With r2SCAN+rVV10, we obtain for one Ta adatom on freestanding perfect 1H-WSe₂ monolayer with the in-plane lattice expanded by 2% biaxially (remark: not checked against measurements; the top is a crossing of two electronic states; a trap on the path costs more to leave; assumes that the spin changes freely) an Eb for penetration through the sheet, from the landing site of 0.31 eV.
With HSE06+rVV10 on r2SCAN+rVV10 geometries, we obtain for one Ga atom on free-standing monolayer 1H-WSe2 with two neighbouring Se vacancies in the upper face (remark: not checked against measurements) a permeation barrier through the sheet from the upper side, relative to the adsorption site where the atom lands of 3.71 eV and an energy barrier for penetration through the sheet from below, measured from the landing site of 2.72 eV.
With r2SCAN+rVV10, we obtain for Cd adatom on a free-standing 1T-HfS₂ monolayer containing a single top-layer S vacancy (remark: not checked against measurements) a permeation barrier through the sheet from the upper side, relative to the adsorption site where the atom lands of 3.59 eV and an energy barrier for penetration through the sheet from below, measured from the landing site of 2.56 eV.
With HSE06+rVV10 on r2SCAN+rVV10 geometries, we obtain for one Mn adatom on freestanding perfect 1H-WSe₂ monolayer with the in-plane lattice expanded by 2% biaxially (remark: not checked against measurements; assumes that the spin changes freely) an Eb for penetration through the sheet, from the landing site of 1.23 eV and a barrier to cross the sheet from its most stable binding site of 0.76 eV.
Calculations on Pb adatom on free-standing graphene with a divacancy having 4 edge C atoms substituted by O with rev-vdW-DF2 on r2SCAN+rVV10 geometries (remark: not checked against measurements; the highest hop lies on one face, not in the crossing) yield an Eb for penetration through the sheet, from the landing site of 1.78 eV.
Calculations on one Si atom on free-standing monolayer h-BN with a four-atom hole (one N and its three neighbours) whose 6 rim atoms each carry one H with RPBE-D3(0) on r2SCAN+rVV10 geometries (remark: r2SCAN+rVV10 missed the one such barrier measured; the atom probably desorbs more easily than it passes; assumes that the spin changes freely; partly strain, at r2SCAN+rVV10's lattice constant) yield a ΔE‡ for passage through the sheet (from the landing site) of 1.30 eV.
With HSE06-D3(BJ) on r2SCAN+rVV10 geometries, we obtain for one Cl atom on free-standing monolayer 1H-WSe2 with two Se vacancies, one in each face and as close as they can be (remark: r2SCAN+rVV10 missed the one such barrier measured; bonds of the sheet break open; partly strain, at r2SCAN+rVV10's lattice constant) a ΔE‡ for passage through the sheet (from the landing site) of 3.16 eV, a relative energy ΔE at the permeation TS (vs. free atom) of -0.42 eV, a through-sheet TS energy relative to ½ Cl₂ of 0.90 eV and a relative energy of the penetration transition state, pristine-sheet adatom reference of 0.51 eV.
With HSE06-D3(BJ) on r2SCAN+rVV10 geometries, we obtain for one S atom on free-standing graphene with a single C vacancy whose 3 rim atoms are replaced by N (remark: r2SCAN+rVV10 missed the one such barrier measured; bonds of the sheet break open; the atom probably desorbs more easily than it passes; partly strain, at r2SCAN+rVV10's lattice constant) a ΔE‡ for passage through the sheet (from the landing site) of 3.29 eV.
With RPBE on r2SCAN+rVV10 geometries, we obtain for single Y atom on freestanding 1H-MoSe₂ monolayer with two adjacent Se column vacancies (four Se atoms missing) (remark: not checked against measurements; a trap on the path costs more to leave; the highest hop lies on one face, not in the crossing; leaving the opening costs more) an Eb for penetration through the sheet, from the landing site of 0.64 eV.
With RPBE on r2SCAN+rVV10 geometries, we obtain for isolated Cd atom on substrate-free 1H-WSe₂ single layer with a same-side Se vacancy pair on nearest-neighbour sites of the upper face (remark: not checked against measurements; assumes that the spin changes freely) a permeation barrier through the sheet from the upper side, relative to the adsorption site where the atom lands of 4.03 eV and an energy barrier for penetration through the sheet from below, measured from the landing site of 4.60 eV.
With HSE06+rVV10 on r2SCAN+rVV10 geometries, we obtain for single Cs atom on free-standing ML 1T-TiS₂ with a top-bottom S vacancy pair at the shortest possible separation (remark: not checked against measurements; the empty opening is metastable; assumes that the spin changes freely) an Eb for penetration through the sheet, from the landing site of 3.55 eV.
With HSE06+rVV10 on r2SCAN+rVV10 geometries, we obtain for single Ta atom on freestanding 1H-MoSe₂ monolayer with two adjacent Se column vacancies (four Se atoms missing) (remark: not checked against measurements; a trap on the path costs more to leave; leaving the opening costs more) an Eb for penetration through the sheet, from the landing site of 0.37 eV.
With r2SCAN+rVV10, we obtain for single Nb atom on suspended single-layer 1H-MoTe₂ with one V_Te in the top face (remark: not checked against measurements; the top is a crossing of two electronic states; from below, a trap on the path costs more to leave; assumes that the spin changes freely; leaving the opening costs more) a permeation barrier through the sheet from the upper side, relative to the adsorption site where the atom lands of 3.66 eV and an energy barrier for penetration through the sheet from below, measured from the landing site of 0.06 eV.
Calculations on one Li atom on free-standing pristine monolayer 1H-WSe2, at 2% biaxial tension with HSE06+rVV10 on r2SCAN+rVV10 geometries (remark: not checked against measurements) yield an Eb for penetration through the sheet, from the landing site of 2.50 eV.
Calculations on one Re atom on substrate-free monolayer 1H-WS₂ with an isolated O_S point defect in the top S sublayer with HSE06+rVV10 on r2SCAN+rVV10 geometries (remark: not checked against measurements; a trap on the path costs more to leave; from below, a trap on the path costs more to leave; assumes that the spin changes freely) yield a permeation barrier through the sheet from the upper side, relative to the adsorption site where the atom lands of 2.05 eV and an energy barrier for penetration through the sheet from below, measured from the landing site of 1.82 eV.
With r2SCAN+rVV10, we obtain for one Re atom on free-standing monolayer 1H-MoS2 with Re in place of one Mo (remark: not checked against measurements; assumes that the spin changes freely) an Eb for penetration through the sheet, from the landing site of 3.04 eV.